## the first intermediate in the aqueous cleavage of the Si-O bond of SiF3-OTi(OH)3 (a cluster model of a silicate of Ti) by water (helped by H3PO4), 3 further explicit waters, etchant at 1 mol/L, associative path; at this point: adduct
B3LYP-D4/C-PCM results
Si-O distance (bond to the leaving group): 1.627 Å

## individual Sn adatom at the Ti(0001) B-step with triangular microfacets
transition-state theory on r²SCAN+rVV10 with PBEsol's prefactor results
remark: this method missed its lab check on barriers; the adatom is metastable, as it's lower once it enters or rearranges the surface
rate per path of hopping along the step's foot (25 °C): 1.4e+09 s⁻¹
rate per path of hopping along the step's foot (100 °C): 5.9e+09 s⁻¹
rate per path of hopping along the step's foot (250 °C): 3.1e+10 s⁻¹
rate per path of hopping along the step's foot (400 °C): 7.6e+10 s⁻¹

## NbN in P-6m2, #187, vacancy-assisted iron migration, substituting for N, as a complex with a vacant N site
PBEsol on r²SCAN geometries results
remark: the same calculation in r2SCAN missed its lab check
activation energy of diffusion at a fixed vacancy concentration: 1.19 eV

## IrF4 on Ir(100)
optB88-vdW//rev-vdW-DF2 results
remark: the same calculation in rev-vdW-DF2 missed its lab check on binding energies
harmonic free energy of adsorption at 10 Pa (200 °C): -1.80 eV
harmonic free energy of adsorption at 10 Pa (300 °C): -1.53 eV
harmonic free energy of adsorption at 10 Pa (400 °C): -1.26 eV

## amorphous In-Zn oxide (In:Zn = 1:5), Zn atom (bonded to 4 O; 2.84 Å from the defect) at interstitial H (charge -1; as a hydroxyl; nearest metals Zn at 2.3 Å, Zn at 2.5 Å, Zn at 2.5 Å, Zn at 2.5 Å and In at 2.8 Å)
r²SCAN results
remark: such values missed their lab check; a learned potential made the glass; it may ionize in a larger cell; metals trap two of the electrons, and in HSE06 such forms are almost never as stable as charge +1; includes a lasting rearrangement of the glass
quadrupole coupling C_Q of ⁶⁷Zn: 24.4 MHz
field-gradient asymmetry η: 0.84

## interstitial H in amorphous Al-Sn-Zn-O with an Al:Sn:Zn atomic ratio of 1:2:4, mean over sites, Fermi level at the conduction band minimum, against ½H2
HSE06 results
remark: a learned potential made the glass; not checked against measurements
formation energy (charge +1): -0.49 eV
formation energy (charge -1, counting only the hydride at -1): 0.77 eV

## HF2⁻-mediated Zr–O bond scission in the ZrO2 model cluster Zr(OH)3-OZr(OH)3 in water, 6 additional explicit water molecules, 1 M etchant, pathway in which the metal first binds the incoming group
ωB97M-V/SMD//B3LYP-D4 results
remark: this method missed its lab check; the metal has fewer neighbors than in many solids, so may react far more easily than its film; the metal may hold too few waters; ωB97M-V's barriers on metals are below measured ones; forms with a further bridge, which can be much lower, were left out
Gibbs energy barrier at 25 °C (largest rise from the reactants or any minimum reached first): 60.3 kJ/mol
log10 of the Eyring rate per bond in s⁻¹ (25 °C, 1 mol/L of etchant): 2.2

## the reaction Mo(C6H6)2* → Mo(cyclo[CCHCHCHCHCH])(C6H6)* + H* on Si-terminated tetragonal MoSi2(112) precovered with 6.1 Cl per nm², 1.65 nm² cell
optB88-vdW//rev-vdW-DF2 results
remark: the same calculation in rev-vdW-DF2 missed its lab check on clean surfaces' barriers; the surface itself rearranges; includes a transfer of charge that depends on the cell, and is probably overstated; the layer rearranges into a higher form than its reference, and a lower one may exist; the search may have missed a lower arrangement of the layer; may include a further rebuilding of the surface; only an estimate, as no saddle converged
activation barrier from the adsorbed reactant: 1.34 eV

## H_fcc/Ru(0001) at θ_H = 1, C atom (in a molecule with no bond to the surface; bonded to H and 2 C; one of 5 alike) of intact adsorbed aniline, adsorbate coverage of 0.99 per nm²
RPBE ΔSCF on r²SCAN+rVV10 geometries results
remark: its lab check passed, but had no case like this
core-level C 1s binding energy (from the Fermi level, calibrated to one measured line): 283.84 eV

## Si3N4 on the polar faces of GaN, N atom (bonded to 3 Si at 1.66 to 1.85 Å; 1.7 Å from the defect's centre; 3.6 Å into the amorphous Si3N4 from the interface at the N face (000-1) of GaN) at a Si dangling bond (backed by three N) (charge +1; 4.9 Å into the amorphous Si3N4 from the interface at the N face (000-1) of GaN) in a stack
PBEsol ΔSCF on HSE06 geometries results
remark: atoms' shifts narrowly missed their lab check; one small model of the interface; includes this model's interface dipole
core-level N 1s binding-energy shift (relative to the mean line inside the GaN without the defect): 1.02 eV
initial-state part of the N 1s shift (relative to the mean line inside the GaN without the defect): 0.32 eV
final-state (screening) part of the N 1s shift (relative to the mean line inside the GaN without the defect): 0.70 eV

## Nb in Im-3m, #229, under (110)[001] shear, all other stress components relaxed
PBEsol results
true shear stress (at 1.4% shear strain): 0.26 GPa
true shear stress (at 2.4% shear strain): 0.40 GPa
true shear stress (at 3% shear strain): 0.44 GPa
true shear stress (at 3.5% shear strain): 0.46 GPa
true shear stress (at 7% shear strain): 1.15 GPa
true shear stress (at 10.5% shear strain): 2.53 GPa

## H-transfer step from adsorbed CH3C(CH2)CH3 to the Ni(111) surface, CH3C(CH2)CH3* → CH3C(CH)CH3* + H*
harmonic transition-state theory on RPBE//rev-vdW-DF2 results
log10 of the backward rate constant in s⁻¹ (300 °C, per site at unit coverages): 7.8
log10 of the reaction probability per collision from the gas (300 °C): -10.6

## Pca2₁ HfO2 with 6.25% Ca on cation sites, compensated by vacancies on 3.12% of O sites, coherent with the (111) plane of the polar phase at +2% biaxial strain, in its own most stable orientation, one SQS supercell (Hf30Ca2O62)
LDA results
remark: not checked against measurements
shortest edge of the pseudocubic cell: 5.023 Å
middle edge of the pseudocubic cell: 5.070 Å
longest edge of the pseudocubic cell: 5.219 Å

## O vacancy near the interface of SiO2 on Si0.5Ge0.5(001) strained to Si, 5.7 Å into the amorphous SiO2 from interface 1, total charge 0, reaction: Si-Si + HF → Si-F + H-Si
r²SCAN results
remark: one path at one site in one model; not checked against measurements
energy of the transition state relative to the neutral site alone and HF in the gas: 1.17 eV
energy of the final state relative to the neutral site alone and HF in the gas: -2.60 eV

## a-In-Zn-O (cation ratio In:Zn = 1:2), In atom (neighbours O at 2.11, 2.11, 2.14 and 2.19 Å; H at 1.88 Å; nearest metal Zn at 2.88 Å; 1.88 Å from the defect) at interstitial H (charge -1; as H on metal; nearest metals In at 1.9 Å, Zn at 2.0 Å, In at 2.2 Å, In at 3.2 Å and In at 3.2 Å)
HSE06 on r²SCAN geometries results
remark: such values missed their lab check, which had only other elements; a learned potential made the glass; usually not the lowest form at this charge
quadrupole coupling C_Q of ¹¹⁵In: 261 MHz
field-gradient asymmetry η: 0.56

## h-BN in P63/mmc, Be on B's site next to N on B's site, at the measured lattice, charge 0, spin 1/2, about Cs symmetry, nucleus: N with 3 B at 1.43 to 1.44 Å, 2.89 Å from the atom with the most spin
HSE06 results
principal ¹⁴N hyperfine value (smallest in size): -0.35 MHz
principal ¹⁴N hyperfine value (middle in size): -0.72 MHz
principal ¹⁴N hyperfine value (largest in size): 4.55 MHz
core-polarization part of the isotropic ¹⁴N hyperfine coupling: -1.77 MHz

## gas-phase protolysis ScCp2Cl + CH3OH → Sc(CH3O)Cp2 + HCl
collision-limit rate theory on PW6B95-D3(BJ)//ωB97X-D3(BJ) results
remark: the same calculation in ωB97M-V missed its lab check on rates; no saddle was found, and the real rate may be far lower
log10 of an upper bound on the rate constant in cm³ molecule⁻¹ s⁻¹ (100 °C, high-pressure limit): -18.1
log10 of an upper bound on the rate constant in cm³ molecule⁻¹ s⁻¹ (200 °C, high-pressure limit): -16.5
log10 of an upper bound on the rate constant in cm³ molecule⁻¹ s⁻¹ (300 °C, high-pressure limit): -15.4
log10 of an upper bound on the rate constant in cm³ molecule⁻¹ s⁻¹ (400 °C, high-pressure limit): -14.6

## reaction Co(iPr-amd)2* → Co(iPr-amd)* + iPr-amd* on Co/Si-terminated CoSi(100) precovered with 1.9 N(CH3)2 per nm², 1.56 nm² cell, iPr-amd: N,N'-diisopropylacetamidinate
rev-vdW-DF2 results
remark: this method missed its lab check on clean surfaces' barriers; the barrier may be far too high, as the path may not begin at the reactant's lowest pose; the surface itself rearranges; the layer rearranges into a higher form than its reference, and a lower one may exist; only an estimate, as no saddle converged
energy of the transition state relative to the gas-phase reactant: -0.52 eV

## surface-bound N(CH3)2 on the mixed Al/Ru-terminated (110) plane of RuAl, slab cell with a surface area of 1.01 nm²
rev-vdW-DF2 results
remark: the surface itself rearranges; a forced packing, past saturation
work function (6.9 per nm²): 3.34 eV
mean Bader charge per adsorbate (6.9 per nm²): -0.53 e

## amorphous In-Ga-Zn oxide (In:Ga:Zn = 3:1:2), Ga atom (bonded to 4 O; 3.80 Å from the defect) at an O vacancy holding one H (charge -1; as H on metal; the missing O was bonded to 1 In and 2 Zn; nearest metals Zn at 1.8 Å, Zn at 2.0 Å, In at 2.1 Å, In at 3.3 Å and Ga at 3.4 Å)
LAK on r²SCAN geometries results
remark: such values missed their lab check; a learned potential made the glass; it may ionize in a larger cell; metals trap two of the electrons, and in HSE06 such forms are almost never as stable as charge +1
quadrupole coupling C_Q of ⁷¹Ga: 14.6 MHz

## B replacing Si near the interface of a SiO2 overlayer on Si3N4, site with 1 N and 3 O neighbors in amorphous SiO2, 0.8 Å away from interface 2
HSE06 results
remark: one site in one model; this method missed its lab check
transition level above valence band of amorphous Si3N4 (0/-1): 0.36 eV
transition level below conduction band of amorphous Si3N4 (0/-1): 4.08 eV
transition level above valence band of amorphous SiO2 (0/-1): 2.70 eV
transition level below conduction band of amorphous SiO2 (0/-1): 4.78 eV

## 4H-SiC in P63mc, P on C's site next to interstitial H, on the quasi-cubic site of C, net spin 1 μB at charge +1 and 0 μB at charge 0, in a metastable form at charge +1
DD-r²SCAN results
remark: one charge is never the lowest (negative U); such values missed their lab check
vertical emission energy if radiative (electron capture at charge +1): 2.23 eV
vertical photoionization energy (electron release from charge 0): 3.42 eV
vertical emission energy if radiative (hole capture at charge 0): 0.08 eV
vertical photoionization energy (hole release from charge +1): 1.27 eV

## γ-InSe in space group R3m with Zn on 6.25% of its In sites, N(Zn) = 1.1×10²¹ cm⁻³, bulk layered host, neutral dopants in periodic supercell geometry at the site neighboring 3 Se and 1 In (bottom half of the layer in z), lattice held at undoped r2SCAN+rVV10 values, site sym. 3m, w/o SOC
TASK on r²SCAN+rVV10 geometries results
remark: the same calculation in HSE06 missed its lab check; another form is close in energy, and other methods may prefer it
optical effective mass along c (undoped host with as many holes in rigid bands): 0.356 m_e
optical effective mass perpendicular to c (undoped host with as many holes in rigid bands): 1.32 m_e

## amorphous In-Ga-Zn oxide (In:Ga:Zn = 3:2:1), O atom (bonded to 3 In and 1 Zn at 2.11 to 2.25 Å), defect-free, quenched sample 7
LAK on r²SCAN geometries results
remark: such values missed their lab check; a learned potential made the glass
quadrupole coupling C_Q of ¹⁷O: 2.69 MHz

## bare CoSi2(111), ending in a Si-Co-Si trilayer, surface Si atom (bonded to 3 Co and 3 Si, and to C of the adsorbate; level with the adsorbate-free surface's top heavy atom) beside reacted AlMeCl2 (split into AlCl2 (on Co) and CH3 (on Si)), coverage 0.91 per nm²
r²SCAN+rVV10 results
remark: other products may be lower
shortest bond length Si-Co: 2.32 Å
longest bond length Si-Co: 2.33 Å
shortest bond length Si-Si: 2.58 Å
longest bond length Si-Si: 2.60 Å
bond length Si-C (to the adsorbate): 1.89 Å

## AlSb in F-43m, #216, C_Sb substitutional defect at a 30° Shockley partial with Sb core, Burgers vector 1/6⟨112⟩, line along ⟨110⟩, glide plane (111), core structure: glide set, with its core atoms paired along the line, one defect per 17.5 Å of line
r²SCAN results
distance from C to its nearest atom (in the bulk, charge -1): 2.04 Å
Löwdin charge of C (in the bulk, charge -1): -1.01 e

## wet chemical oxidation of the Si-Ge bond in SiGe (cluster model SiH(OH)2-GeH3) by aqueous H2SO5, 3 extra waters included explicitly, relative to the preassociated etchant at 1 M, multistep oxidation path
PBE0-D3(BJ)/SMD//B3LYP-D4 results
remark: this method missed its lab check; in ωB97M-V/SMD it lies below a neighboring minimum, so is no barrier from that side
Gibbs energy of the second transition state relative to the separated reactants (H transfer, 25 °C): 38.2 kJ/mol

## phosphorus-doped R3m InGaZnO4 with a dopant concentration of 1.4×10²¹ cm⁻³ (11.1% of the zinc sites), crystalline, Ga and Zn in distinct layers, ordered neutral dopants, lattice constants fixed at pristine r2SCAN values, dopant site symmetry m, SOC neglected
TASK on r²SCAN geometries results
remark: not checked against measurements; the host is distorted throughout the cell; another form is close in energy, and other methods may prefer it
Fermi level above the conduction band edge (undoped host with as many electrons in rigid bands): 1.249 eV
density of states at the Fermi level (undoped host with as many electrons in rigid bands): 2.1e+21 per eV per cm³

## a-In-Ga-O (cation ratio In:Ga = 1:1), O atom (bonded to 1 In and 2 Ga; 3.45 Å from the defect) at an O vacancy holding one H (charge -1; as H on metal; the missing O was bonded to 3 In and 1 Ga; nearest metals Ga at 1.7 Å, In at 2.0 Å, In at 2.4 Å, In at 2.7 Å and In at 2.9 Å)
LAK on r²SCAN geometries results
remark: such values missed their lab check; a learned potential made the glass; the structure isn't a minimum in HSE06; it may ionize in a larger cell; metals trap two of the electrons, and in HSE06 such forms are almost never as stable as charge +1; the sign means little, as η is near 1
quadrupole coupling C_Q of ¹⁷O: -4.44 MHz

## bare, unpassivated (0001) surface of the α polymorph of Al2O3, F atom (bonded to Ta; one of 2 alike) of intact adsorbed TaF5, adsorbate coverage of 0.73 per nm²
r²SCAN ΔSCF on r²SCAN+rVV10 geometries results
remark: not checked against measurements
core-level F 1s binding-energy shift (relative to F bonded to Ta in gaseous TaF5, a mean over 5 such atoms): -3.22 eV
initial-state part of the F 1s shift (relative to F bonded to Ta in gaseous TaF5, a mean over 5 such atoms): -1.76 eV
final-state (screening) part of the F 1s shift (relative to F bonded to Ta in gaseous TaF5, a mean over 5 such atoms): -1.46 eV

## the aqueous cleavage of the Si-N bond of Si(OSiH3)2(NH2)-NHSiH3 (a cluster model of silicon oxynitride) by HF with H3PO4, 3 further explicit waters, etchant at 1 mol/L, its parts already together, associative path
r²SCAN-D4/SMD//B3LYP-D4 results
remark: this method missed its lab check; the change with temperature is unreliable; probably overstates the barrier, as another protonated group would leave first; ωB97M-V's Si-N barriers are far below those from measured etch rates
log10 of the Eyring rate per bond in s⁻¹ (80 °C, 1 mol/L of preassociated etchant): 2.6
log10 of the Eyring rate per bond in s⁻¹ (160 °C, 1 mol/L of preassociated etchant): 4.7

## amorphous indium gallium zinc oxide with an atomic ratio of In:Ga:Zn = 1:3:6, O atom (bonded to 1 Ga and 2 Zn at 1.81 to 1.95 Å), defect-free, melt-quenched sample 6
r²SCAN with semicore states results
remark: such values missed their lab check; a learned potential made the glass
quadrupole coupling C_Q of ¹⁷O: 4.89 MHz